formula & space group & case & method & remark & result \\
\hline
gas-phase reaction HfI4 + Si(OCH3)(OSiH3)3 → Hf(OSi(OSiH3)3)I3 + CH3I & - & second reactant: a molecular model of a methoxy group; surface modeled: silica & transition-state theory with Eckart tunneling on PW6B95-D3(BJ)//ωB97X-D3(BJ) & not checked against measurements; another of the model's groups binds in the highest saddle, which may lie too low & log10 of the rate constant in cm³ molecule⁻¹ s⁻¹ (100 °C, high-pressure limit) -31.0; log10 of the rate constant in cm³ molecule⁻¹ s⁻¹ (200 °C, high-pressure limit) -28.0; log10 of the rate constant in cm³ molecule⁻¹ s⁻¹ (300 °C, high-pressure limit) -26.0; log10 of the rate constant in cm³ molecule⁻¹ s⁻¹ (400 °C, high-pressure limit) -24.5 \\
CCCC(ads) on IrAl(110) with Al/Ir termination & - & - & rev-vdW-DF2 & - & net Bader charge on the adsorbate -1.68 e; work function change on adsorption (one adsorbate per 1.02 nm²) -0.10 eV; highest harmonic wavenumber of the adsorbate 1698 cm-1 \\
borosilicate glass with four B to 15 Si (modelled as Si30B8O72) & - & reaction B-O + NH3 → B-NH2 + H-O of one molecule with one B-O bond, at one 1.37 Å bond picked for a low transition state, with the attacked B bonded to 3 O, and the leaving O to 1 B and 1 Si at an angle of 124° to the bond, with the molecule beside it, before it reacts & r²SCAN+rVV10 & the glass is a bond-switching model & distance from the attacked B to the leaving O 1.45 Å; distance from the attacked B to the molecule's N 1.64 Å; distance from the molecule's N to the transferred H 1.03 Å; distance from the leaving O to the transferred H 2.55 Å \\
clean NiSi(010) surface (indexed in Pnma with b as the shortest axis) & - & C atom (in C4F6, which has no bond to the surface; bonded to F and 2 C; one of 2 alike) of reacted octafluorocyclobutane (split into C4F6 (with no bond to the surface) and 2 × F (on Si)), at a coverage of 0.89/nm² & r²SCAN ΔSCF on r²SCAN+rVV10 geometries & not checked against measurements; the thin slab distorts; the surface is metastable, as it has a lower form; other products may be lower & initial-state part of the C 1s shift (relative to C bonded to 2 F and 2 C in gaseous C4F8, after adding the adsorbate-free surface's work function) -1.98 eV \\
hydroxylated α-Al$_{2}$O$_{3}$(0001) surface with 15.3 bridging OH groups per nm² & - & intact adsorbed TaCl5, at a coverage of 0.73/nm² & r²SCAN on r²SCAN+rVV10 geometries & a bond of the surface opens & shift of the vacuum level by the adsorbate (relative to the adsorbate-free surface) 1.56 eV \\
orthorhombic Mo$_{3}$NiB$_{3}$ & #63 & r2SCAN-optimized geometry with lattice parameters a < b < c & LAK + Boltzmann transport with a constant mean free path & not checked against measurements & transverse orbital magnetoresistance Δρ/ρ (averaged over three axes, with field times mean free path at 100 T nm) 2.1 %; transverse orbital magnetoresistance Δρ/ρ (averaged over three axes, with field times mean free path at 1000 T nm) 43 %; longitudinal orbital magnetoresistance Δρ/ρ (averaged over three axes, with field times mean free path at 100 T nm) 0.97 %; longitudinal orbital magnetoresistance Δρ/ρ (averaged over three axes, with field times mean free path at 1000 T nm) 18 % \\
gaseous H2O2 & - & name: hydrogen peroxide & ωB97X-D3(BJ) & - & harmonic wavenumber (mode 1 of 6 in ascending order) 390 cm-1; harmonic wavenumber (mode 2 of 6 in ascending order) 1021 cm-1; harmonic wavenumber (mode 3 of 6 in ascending order) 1349 cm-1; harmonic wavenumber (mode 4 of 6 in ascending order) 1468 cm-1; harmonic wavenumber (mode 5 of 6 in ascending order) 3810 cm-1; harmonic wavenumber (mode 6 of 6 in ascending order) 3811 cm-1 \\
the gas-phase dissociative electron attachment e⁻ + P(OEt)3 → P(OEt)2 + OEt⁻ & - & - & B2GP-PLYP-D3(BJ)//ωB97X-D3(BJ) & not checked against measurements & thermochemical threshold energy at 0 K 2.29 eV \\
gaseous HfCpF & - & name: (cyclopentadienyl)fluorohafnium & ωB97M-V//ωB97X-D3(BJ) & spin-contaminated & change in the anion's energy on relaxing from the neutral's geometry -0.02 eV \\
α-cristobalite SiO$_{2}$(101) surface with a single-silanol density of 4.9 nm⁻² & - & reaction O-MoOCl3* + NH3 → O-MoOCl2(NH2)* + HCl (co-reactant's ligand exchange; following O-H* + MoOCl4 → O-MoOCl3* + HCl; the grafted Mo is bonded to one O of the surface), surface supercell of 1.63 nm² & RPBE//r²SCAN+rVV10 & r2SCAN+rVV10 missed its lab check on barriers; no saddle was found & activation barrier (from the adsorbed state) 1.18 eV \\
rutile TiO2 with 1 Be for Ti and 2 Sb for Ti in 8 formula units & - & lowest arrangement found, stress-free, space group P1 & DD-PBE0 on r²SCAN+rVV10 geometries & not checked against measurements; the rutile cell is partly reconstructed & calculated band gap 3.55 eV \\
wurtzite AlN & P63mc & N on Al's site, charge +3, spin 1/2, about Cs symmetry, nucleus: Al with 4 N at 1.88 to 1.91 Å, 3.37 Å from the atom with the most spin & DD-PBE0 on HSE06 geometries & - & quadrupole coupling eQVzz/h of ²⁷Al 2.26 MHz; net spin on the atom (in its Voronoi cell) -0.001 electrons \\